When HexSH adsorbed on bare TiN(100) (0.86 intact molecules per nm²) is calculated with rev-vdW-DF2, the shortest bond from adsorbate S to surface Ti is 2.70 Å.